Simulation summary

crystal & space group & theory & mean electron effective mass [m_e] \\
\hline
cubic Fr$_{2}$TlSbBr$_{6}$ & Fm-3m, cubic & r²SCAN+rVV10 & 0.29 \\